DFT results

compound & symmetry & method & result \\
\hline
Bi$_2$O$_2$(SeO$_3$) & No. 9 & r2SCAN & magnetization M 0.0 μB/atom \\
Lu$_3$O$_4$F & No. 9 & r2SCAN & magnetization M 0.0 μB/atom \\
Na2CoCl4 & Fd-3m & r2SCAN+U & magnetization M 0.0 μB/atom \\
CrMoO3 & R3c & r2SCAN+U & largest local moment 2.36 μ_B; saturation magnetic polarisation J$_s$ 0.00 T; energy of the lowest non-ferromagnetic order relative to the ferromagnetic state -87 meV per magnetic atom \\
Y3CHSe2 & P63/mmc & DD-r2SCANH with spin-orbit coupling & calculated band gap 1.3 eV \\
LiScSe$_2$ & No. 10 & r2SCAN+rVV10 & theoretical density 4.31 g cm⁻³; energy relative to competing phases 27 meV atom⁻¹; E$_{coh}$ 4.62 eV atom⁻¹ \\
BaPtTe & No. 198 & r2SCAN+rVV10 & bulk elastic modulus 59 GPa \\
CoIr$_4$Al$_5$ & No. 123 & r2SCAN & theoretical density 12.27 g cm⁻³; E$_{coh}$ 6.07 eV atom⁻¹; electronic density of states at the Fermi level N(E$_F$) 0.16 per eV per atom \\